Simulation summary

At the r2SCAN level, a ScCsTe2(10-14) slab [R-3m] shows an E_vac − E_VBM of 4.19 eV.
According to r2SCAN, a Cu4Si4As4SeS3(11-20) slab [R3m] has an E_vac − E_VBM of 5.25 eV.